DFT results

Task: estimate the B2GP-PLYP-D3(BJ)//ωB97X-D3(BJ) result for the gas-phase dissociative electron attachment e⁻ + ZnEt2(NHMe2) → ZnEt(NHMe2) + C2H5⁻ (remark: not checked against measurements).
Answer: thermochemical threshold E_th(0 K) 3.19 eV

Task: estimate the r2SCAN-D4//ωB97X-D3(BJ) result for the gas-phase ion-pair formation e⁻ + SeMe(SiH3) → Se(SiH3)⁻ + CH3⁺ + e⁻ (remark: not checked against measurements).
Answer: thermochemical threshold E_th(0 K) 9.96 eV

Q: What does PBE0-D3(BJ)//ωB97X-D3(BJ) give for the gas-phase electron-impact dissociative ionization e + TaF2 → TaF⁺ + F + 2e (remark: not checked against measurements; a ground state's spin is unsure)?
A: The thermochemical threshold E_th(0 K) is 14.10 eV.

Q: What does ωB97M-V//ωB97X-D3(BJ) give for the gas-phase dissociative electron attachment e⁻ + WOCl4(NHMe2) → WCl4(NHMe2)⁻ + O (remark: not checked against measurements)?
A: The thermochemical threshold E_th(0 K) is 3.34 eV.